r²SCAN gives a Pb substitutional (site 1 of 4) in aluminum (Al) (space group P31m) (1 out of 54) an energy of substitution of 1.80 eV.

HSE06 gives CSiTi3 (space group Cmcm) a density of states N(E) averaged over approximately E_F ± 0.4 eV of 0.442 states/eV per atom.

MGGAC gives the (100) facet of CaPZr (space group P4/nmm) (10.3 Å thick) a work function Φ of 3.62 eV.

HSE06 gives a neutral Zr vacancy defect (next to 2 C and 4 N) in CNNbZr (space group Pmm2) (supercell size: 32 atoms, reference: pure elements) (remark: doubtful: it includes the strain energy of another functional's geometry) a formation energy of 4.42 eV.

LDA gives P substituting for Zn in zinc telluride (ZnTe) (1 out of 16) (remark: doubtful: it includes the strain energy of another functional's geometry) an energy of substitution of 3.49 eV.

HSE12s gives the (11-20) facet of BiMg3Y4 (space group R-3m) (8.0 Å thick) a density of states N(E) averaged over approximately E_F ± 0.2 eV of 0.833 states/eV per atom.

PBEsol predicts that the (100) facet of H4KMgRb (space group I4mm) (10.1 Å thick) has a specific surface energy of 0.37 J m-2.

r²SCAN predicts that S substituting for Cl in Cl2H4MnO2 (space group C2/m) (1 out of 8) (remark: not the ground state) has a net μ_spin per cell of 19 Bohr magnetons and a maximum spin magnetic moment on a single atom of 4.548 Bohr magnetons.

r²SCAN gives a neutral Ag-on-Au antisite defect (next to 4 Ag and 8 Au) in AgAu4 (space group I4/mmm) (25 atoms per supercell) a mean outward relaxation of the nearest neighbours around the defect of -0.003 angstrom and a largest host-atom relaxation distance of 0.013 angstrom.

MS1 gives the (10-10) facet of Nb2Ru (space group P-3m1) (11.7 Å thick) a work function Φ of 3.81 eV.

HSE06 predicts that the (001) surface of CsYbI3 (space group Pnma) (4.2 Å film) (remark: 4f levels left out) has an electron affinity of 2.32 eV.

r²SCAN gives a neutral P-on-Cu antisite defect (site 2 of 2) in Cu2P3Y2 (space group P-1) (supercell size: 28 atoms, reference: pure elements) a formation energy of 2.50 eV.

r²SCAN predicts that the (11-20) facet of Ag2Cu7 (space group R-3) (9.1 Å thick) has an average nearest-neighbour interatomic distance of 2.490 angstrom, a film thickness (nucleus to nucleus) of 7.755 angstrom and a minimum nearest-neighbour distance of 2.412 angstrom.

r²SCAN predicts that CuF6MgNa (space group P312) has a maximum spin magnetic moment on a single atom of 1.228 Bohr magnetons.

r²SCAN gives Zr substituting for Al in Al2O3 (space group Pbcn) (1 in 16) a calculated max. energy gap near E_F of 5.144 eV and a calculated energy gap between occupied and unoccupied states of 0.915 eV. Measurements on undoped Al2O3 (α (sapphire), R-3c) find a band gap of 8.8 eV.

PBEsol gives BaLaO4V (space group Cmcm) a density of states N(E) averaged over approximately E_F ± 0.4 eV of 0.349 states/eV per atom, a spin polarization ratio near the Fermi energy of 59.38 % and a maximum spin magnetic moment on a single atom of 1.310 Bohr magnetons.

r²SCAN+rVV10 predicts that Cu4Pd (space group C2/m) has a density of states N(E) averaged over approximately E_F ± 0.4 eV of 0.305 states/eV per atom.

HSE06+BSE predicts that zircon-type ScVO4 (space group I41/amd) has a binding energy E_b of the lowest-energy direct exciton of 0.527 eV and a refractive index at 589 nm including excitonic effects of 2.302.

LDA gives the (001) facet of Ca8Mg2Rh (space group C2/m) (6.7 Å thick) a work function Φ of 2.05 eV.

EAM (force field) gives PtAuAg2 (space group Pmm2) (remark: without LO-TO splitting) a highest-frequency Γ mode without LO–TO splitting of 174 1/cm.

r²SCAN gives Nb substituting for Si in 1T-silicon ditelluride (1 out of 18) (remark: doubtful: it includes the strain energy of another functional's geometry) an energy of substitution of -1.10 eV.

HSE06 gives the (10-10) facet of Sb2SnTi6 (space group P-62m) (6.2 Å thick) (remark: doubtful: it includes the strain energy of another functional's geometry) a specific surface energy of 1.67 J m-2.

PBEsol predicts that Si substituting for As (site 2 of 5) in In4Al3P2As5 (space group P1) (1 in 10) (remark: doubtful) has an energy of substitution of 1.54 eV.

HSE06 predicts that Na2PSe3 (space group Cmce) has a calculated max. energy gap near E_F of 2.824 eV and a calculated energy gap between occupied and unoccupied states of 2.824 eV.

r²SCAN gives Ni2Si4TaTi (space group Pmm2) a compression modulus of 165 GPa.

r²SCAN predicts that the (100) facet of CaGa2Mg5 (space group Immm) (10.1 Å thick) has a specific surface energy of 0.82 J m-2.

PBEsol gives the (100) facet of PbSe5Sr4 (space group I4/m) (4.9 Å thick) an electron affinity of 3.25 eV.

r²SCAN predicts that Cr3N2 (space group R-3c) has a volume per atom of 9.0 Å³ per atom.

r²SCAN+rVV10 gives Zr substituting for Nb in Nb2Cu3Al (space group P63/mmc) (1 in 12) a density of states N(E) averaged over approximately E_F ± 0.4 eV of 0.739 states/eV per atom, a spin polarization ratio near the Fermi energy of -38.59 %, a net μ_spin per cell of 11.19 Bohr magnetons and a maximum spin magnetic moment on a single atom of 0.825 Bohr magnetons.

PBEsol predicts that the (101) facet of praseodymium oxytelluride (Pr2O2Te) (space group I4/mmm) (3.8 Å thick) has an average nearest-neighbour interatomic distance of 2.366 angstrom, a film thickness (nucleus to nucleus) of 2.031 angstrom and a minimum nearest-neighbour distance of 2.183 angstrom.

PBEsol predicts that CsRbAg6S4 (space group C2/m) has a hole effective mass (harmonic mean over directions) of 0.540 m₀, a Hill-averaged shear modulus G_H of 7.57 GPa, a Young's modulus (Voigt–Reuss–Hill average) of 18.93 GPa, an ω_max(Γ) of the simulation cell of 362.2 1/cm, a VRH Poisson's ratio of 0.250 and a v_L (polycrystal) of 2.193 km s⁻¹.

r²SCAN predicts that Pb2SSeSnTe (space group Cm) (remark: doubtful: it includes the strain energy of another functional's geometry) has a formation energy from the elements of -0.50 eV per atom.